Formula; Symmetry; Method; Result
SrB2O3(OH)2; P21; r2SCAN+rVV10; "orientationally averaged coefficient of linear thermal expansion αL at 300 K from fully quasiharmonic r²SCAN calculations 11.4 ppm/°C; absolute ratio of negative- to positive-Grüneisen mode contributions to thermal expansion at 300 K, calculated with r²SCAN 0.00 %"
Nb5Fe4Pd; C2/m; DFT (r2SCAN); "orientationally averaged coefficient of linear thermal expansion αL at 300 K from fully quasiharmonic r²SCAN calculations 7.5 ppm/°C; absolute ratio of negative- to positive-Grüneisen mode contributions to thermal expansion at 300 K, calculated with r²SCAN 0.00 %"
TiVN2; I41/amd; DFT (r2SCAN); "orientationally averaged coefficient of linear thermal expansion αL at 300 K from fully quasiharmonic r²SCAN calculations 6.5 ppm/°C; absolute ratio of negative- to positive-Grüneisen mode contributions to thermal expansion at 300 K, calculated with r²SCAN 0.00 %"
Sc2BiTe; P63/mmc; DFT (r2SCAN); "orientationally averaged coefficient of linear thermal expansion αL at 300 K from fully quasiharmonic r²SCAN calculations 13.7 ppm/°C; absolute ratio of negative- to positive-Grüneisen mode contributions to thermal expansion at 300 K, calculated with r²SCAN 0.00 %; minimum eigenvalue of the thermal expansion tensor at T = 300 K calculated with r2SCAN 12.3 ppm/°C; maximum coefficient of linear thermal expansion in any direction at 300 K (r2SCAN) 13.9 ppm/°C"
ScVCoB6; Pmma; DFT (r2SCAN); "orientationally averaged coefficient of linear thermal expansion αL at 300 K from fully quasiharmonic r²SCAN calculations 6.5 ppm/°C; absolute ratio of negative- to positive-Grüneisen mode contributions to thermal expansion at 300 K, calculated with r²SCAN 0.00 %"
Sc16RuGa6Al9; Fm-3m; DFT (r2SCAN); "orientationally averaged coefficient of linear thermal expansion αL at 300 K from fully quasiharmonic r²SCAN calculations 14.1 ppm/°C; absolute ratio of negative- to positive-Grüneisen mode contributions to thermal expansion at 300 K, calculated with r²SCAN 0.00 %"
RbRaAs; F-43m; DFT (r2SCAN); "orientationally averaged coefficient of linear thermal expansion αL at 300 K from fully quasiharmonic r²SCAN calculations 20.5 ppm/°C; absolute ratio of negative- to positive-Grüneisen mode contributions to thermal expansion at 300 K, calculated with r²SCAN 1 %"
Pd3Hg5Te; P-4m2; r2SCAN+rVV10; "orientationally averaged coefficient of linear thermal expansion αL at 300 K from fully quasiharmonic r²SCAN calculations 16.5 ppm/°C; absolute ratio of negative- to positive-Grüneisen mode contributions to thermal expansion at 300 K, calculated with r²SCAN 4 %"